When ZnLaAsSe (R-3m, No. 166) (evaluated at temperature T = 300 K) is calculated with r2SCAN+rVV10, the cubic forces at classical thermal displacements percent of harmonic is 23, the four phonon percent of heat carrying phonons scattering is 7 and the tunnelling percent of conductivity is 4.
When Ni₄ZrHf₂Sb₄ (I-42m, No. 121) (evaluated at temperature T = 300 K) is calculated with r2SCAN, the cubic forces at classical thermal displacements percent of harmonic is 13, the four phonon percent of heat carrying phonons scattering is 2 and the tunnelling percent of conductivity is 2.
When LaCuO3 (Pbcm) (at 600 K) is calculated with r2SCAN, the cubic forces at classical thermal displacements percent of harmonic is 22, the four phonon percent of heat carrying phonons scattering is 7 and the tunnelling percent of conductivity is 9.
When CoSnO3 (R-3) (at 600 K) is calculated with r2SCAN+U, the cubic forces at classical thermal displacements percent of harmonic is 20, the four phonon percent of heat carrying phonons scattering is 10 and the tunnelling percent of conductivity is 9.
When MgMnC₂O₆ (R-3, No. 148) (evaluated at temperature T = 300 K) is calculated with r2SCAN+U, the cubic forces at classical thermal displacements percent of harmonic is 12, the four phonon percent of heat carrying phonons scattering is 9 and the tunnelling percent of conductivity is 4.
We ran r2SCAN+rVV10 on GeSe (R-3m, No. 166) (evaluated at temperature T = 300 K) and found that its cubic forces at classical thermal displacements percent of harmonic is 19, its four phonon percent of heat carrying phonons scattering is 6 and its tunnelling percent of conductivity is 1.
We ran r2SCAN on Ag2BeSiSe4 (I-4) (at 300 K) and found that its cubic forces at classical thermal displacements percent of harmonic is 21, its four phonon percent of heat carrying phonons scattering is 28 and its tunnelling percent of conductivity is 19.
When OsNd₂NaO₆ (P2₁/c, No. 14) (evaluated at temperature T = 600 K) is calculated with r2SCAN, the cubic forces at classical thermal displacements percent of harmonic is 23, the four phonon percent of heat carrying phonons scattering is 15 and the tunnelling percent of conductivity is 27.
When Al₂Ca₃N₄ (C2/c, No. 15) (evaluated at temperature T = 600 K) is calculated with r2SCAN, the cubic forces at classical thermal displacements percent of harmonic is 19, the four phonon percent of heat carrying phonons scattering is 16 and the tunnelling percent of conductivity is 27.
When ZnNa₂Si₂O₆ (Fdd2, No. 43) (evaluated at temperature T = 300 K) is calculated with r2SCAN, the cubic forces at classical thermal displacements percent of harmonic is 16, the four phonon percent of heat carrying phonons scattering is 19 and the tunnelling percent of conductivity is 22.
We ran r2SCAN on Mg2Rh3O8 (C2/m) (at 300 K) and found that its cubic forces at classical thermal displacements percent of harmonic is 17, its four phonon percent of heat carrying phonons scattering is 3 and its tunnelling percent of conductivity is 2.
We ran r2SCAN+rVV10 on fibrous red P (P-1, No. 2) (evaluated at temperature T = 300 K) and found that its cubic forces at classical thermal displacements percent of harmonic is 14, its four phonon percent of heat carrying phonons scattering is 12 and its tunnelling percent of conductivity is 3.
When CaRuO3 (Cmcm) (at 300 K) is calculated with r2SCAN, the cubic forces at classical thermal displacements percent of harmonic is 15, the four phonon percent of heat carrying phonons scattering is 5 and the tunnelling percent of conductivity is 2.
When MoV₃S₈ (Cm, No. 8) (evaluated at temperature T = 600 K) is calculated with r2SCAN+rVV10, the cubic forces at classical thermal displacements percent of harmonic is 19, the four phonon percent of heat carrying phonons scattering is 7 and the tunnelling percent of conductivity is 2.
We ran r2SCAN+rVV10 on RhSiTe₃ (R-3, No. 148) (evaluated at temperature T = 600 K) and found that its cubic forces at classical thermal displacements percent of harmonic is 22, its four phonon percent of heat carrying phonons scattering is 7 and its tunnelling percent of conductivity is 1.
We ran r2SCAN+rVV10 on Sr2GaAlSe5 (Cmc21) (at 300 K) and found that its cubic forces at classical thermal displacements percent of harmonic is 19, its four phonon percent of heat carrying phonons scattering is 11 and its tunnelling percent of conductivity is 19.
When Li2CoSiO4 (Pna21) (at 600 K) is calculated with r2SCAN+U, the cubic forces at classical thermal displacements percent of harmonic is 24, the four phonon percent of heat carrying phonons scattering is 10 and the tunnelling percent of conductivity is 12.
When type-II clathrate Ge (evaluated at temperature T = 300 K) is calculated with r2SCAN, the cubic forces at classical thermal displacements percent of harmonic is 15, the four phonon percent of heat carrying phonons scattering is 5 and the tunnelling percent of conductivity is 1.
We ran r2SCAN on Nb₂SrO₄ (Pbcm, No. 57) (evaluated at temperature T = 600 K) and found that its cubic forces at classical thermal displacements percent of harmonic is 15, its four phonon percent of heat carrying phonons scattering is 6 and its tunnelling percent of conductivity is 4.
We ran r2SCAN on RuSeS (P2₁3, No. 198) (evaluated at temperature T = 300 K) and found that its cubic forces at classical thermal displacements percent of harmonic is 10, its four phonon percent of heat carrying phonons scattering is 1 and its tunnelling percent of conductivity is 1.
We ran r2SCAN+rVV10 on TiNF (Pmmn, No. 59) (evaluated at temperature T = 300 K) and found that its cubic forces at classical thermal displacements percent of harmonic is 14, its four phonon percent of heat carrying phonons scattering is 9 and its tunnelling percent of conductivity is 4.
We ran r2SCAN+rVV10 on LiKTe (P4/nmm, No. 129) (evaluated at temperature T = 300 K) and found that its cubic forces at classical thermal displacements percent of harmonic is 24, its four phonon percent of heat carrying phonons scattering is 17 and its tunnelling percent of conductivity is 2.
When ordered Mg₀.₅Hg₀.₅S (P-4m2, No. 115) (evaluated at temperature T = 300 K) is calculated with r2SCAN, the cubic forces at classical thermal displacements percent of harmonic is 24, the four phonon percent of heat carrying phonons scattering is 32 and the tunnelling percent of conductivity is 4.
When Ga₂SrBa₂As₄ (C2/m, No. 12) (evaluated at temperature T = 600 K) is calculated with r2SCAN+rVV10, the cubic forces at classical thermal displacements percent of harmonic is 30, the four phonon percent of heat carrying phonons scattering is 10 and the tunnelling percent of conductivity is 15.
We ran r2SCAN on SrVO₆P (P2₁/c, No. 14) (evaluated at temperature T = 300 K) and found that its cubic forces at classical thermal displacements percent of harmonic is 14, its four phonon percent of heat carrying phonons scattering is 9 and its tunnelling percent of conductivity is 17.
We ran r2SCAN+U on CrAlZnO₄ (Imma, No. 74) (evaluated at temperature T = 600 K) and found that its cubic forces at classical thermal displacements percent of harmonic is 20, its four phonon percent of heat carrying phonons scattering is 6 and its tunnelling percent of conductivity is 5.
We ran r2SCAN on PtSiS (Pca2₁, No. 29) (evaluated at temperature T = 300 K) and found that its cubic forces at classical thermal displacements percent of harmonic is 11, its four phonon percent of heat carrying phonons scattering is 4 and its tunnelling percent of conductivity is 0.00.
We ran r2SCAN+U on MnNa₅O₄ (Pmn2₁, No. 31) (evaluated at temperature T = 300 K) and found that its cubic forces at classical thermal displacements percent of harmonic is 23, its four phonon percent of heat carrying phonons scattering is 15 and its tunnelling percent of conductivity is 28.
When high-pressure monoclinic NbS₃ (evaluated at temperature T = 600 K) is calculated with r2SCAN+rVV10, the cubic forces at classical thermal displacements percent of harmonic is 20, the four phonon percent of heat carrying phonons scattering is 8 and the tunnelling percent of conductivity is 7.
We ran r2SCAN on Ga₂MnBa₄S₆F₄ (Cmce, No. 64) (evaluated at temperature T = 300 K) and found that its cubic forces at classical thermal displacements percent of harmonic is 20, its four phonon percent of heat carrying phonons scattering is 9 and its tunnelling percent of conductivity is 15.
We ran r2SCAN+U on CoGeO₃ (C2/c, No. 15) (evaluated at temperature T = 300 K) and found that its cubic forces at classical thermal displacements percent of harmonic is 15, its four phonon percent of heat carrying phonons scattering is 4 and its tunnelling percent of conductivity is 5.
When NaLiS (P4/nmm) (at 300 K) is calculated with r2SCAN, the cubic forces at classical thermal displacements percent of harmonic is 21, the four phonon percent of heat carrying phonons scattering is 20 and the tunnelling percent of conductivity is 5.